Simulation summary

## single hydrogen atom at an oxygen vacancy site in amorphous In-Ga-Zn oxide, cation ratio In:Ga:Zn = 4:2:3, Fermi level at the conduction band minimum, against ½O2 and ½H2
r²SCAN results
remark: a learned potential made the glass; not checked against measurements
standard deviation of the defect formation energy across sites (q = +1): 0.26 eV

## H_O in low-density a-InGaZnO₄ (4.75 g/cm³), Fermi level at the conduction band minimum, against ½O2 and ½H2
HSE06 (relaxed in HSE06) results
remark: a learned potential made the glass; not checked against measurements
standard deviation of the defect formation energy across sites (q = +1): 0.41 eV

## single hydrogen atom at an oxygen vacancy site in amorphous In-Ga-Zn oxide, cation ratio In:Ga:Zn = 5:1:3, Fermi level at the conduction band minimum, against ½O2 and ½H2
HISS results
remark: a learned potential made the glass; not checked against measurements; some of its traps are shallow in r2SCAN, and may ionise in a larger cell
standard deviation of the defect formation energy across sites (q = -1): 0.43 eV

## missing oxygen atom in amorphous In-Ga-Zn oxide with In, Ga and Zn in the atomic ratio 2:3:1, Fermi level at the conduction band minimum, against ½O2
DD-PBE0 results
remark: a learned potential made the glass; not checked against measurements
standard deviation of the defect formation energy across sites (q = +2): 0.78 eV

## an O vacancy holding two H in amorphous In-Ga-Zn oxide (In:Ga:Zn = 3:2:1), Fermi level at the conduction band minimum, against ½O2 and ½H2
HSE06 (relaxed in HSE06) results
remark: a learned potential made the glass; not checked against measurements
standard deviation of the defect formation energy across sites (q = +2): 0.42 eV
standard deviation of the defect formation energy across sites (q = 0): 0.36 eV

## oxygen interstitial (O_i) in amorphous In-Ga oxide with In:Ga = 1:1, Fermi level at the conduction band minimum, against ½O2
HISS results
remark: a learned potential made the glass; not checked against measurements, and a related check on crystals missed
standard deviation of the defect formation energy across sites (q = 0): 0.19 eV
standard deviation of the defect formation energy across sites (q = -2): 0.32 eV

## N on O's site in amorphous In-Ga-Zn oxide (In:Ga:Zn = 2:1:3), Fermi level at the conduction band minimum, against ½N2 and ½O2
DD-PBE0 results
remark: a learned potential made the glass; not checked against measurements, and a related check on crystals missed; a single hole may be bound too weakly
standard deviation of the defect formation energy across sites (q = 0): 0.21 eV

## oxygen interstitial in a-Ga₂O₃, Fermi level at the conduction band minimum, against ½O2
r²SCAN results
remark: a learned potential made the glass; not checked against measurements, and a related check on crystals missed
standard deviation of the defect formation energy across sites (q = 0): 0.26 eV
standard deviation of the defect formation energy across sites (q = -2): 0.39 eV

## interstitial H in amorphous In-Zn oxide (In:Zn = 1:2), Fermi level at the conduction band minimum, against ½H2
HSE results
remark: a learned potential made the glass; not checked against measurements; some of its traps are shallow in r2SCAN, and may ionise in a larger cell
standard deviation of the defect formation energy across sites (q = -1): 0.44 eV
intersite standard deviation of the energy of formation at charge -1 (hydride centres only at charge -1): 0.38 eV

## doubly H-occupied O vacancy in amorphous indium zinc oxide (In/Zn = 1/1), Fermi level at the conduction band minimum, against ½O2 and ½H2
r²SCAN results
remark: a learned potential made the glass; not checked against measurements
standard deviation of the defect formation energy across sites (q = +2): 0.30 eV
standard deviation of the defect formation energy across sites (q = 0): 0.52 eV

## an O vacancy in amorphous In-Ga oxide (In:Ga = 2:1), Fermi level at the conduction band minimum, against ½O2
HISS results
remark: a learned potential made the glass; not checked against measurements
standard deviation of the defect formation energy across sites (q = +2): 0.76 eV

## missing oxygen atom in amorphous In-Ga-Zn oxide with In, Ga and Zn in the atomic ratio 1:4:1, Fermi level at the conduction band minimum, against ½O2
HSE06 (relaxed in HSE06) results
remark: a learned potential made the glass; not checked against measurements; some of its traps are shallow in r2SCAN, and may ionise in a larger cell
standard deviation of the defect formation energy across sites (q = 0): 0.37 eV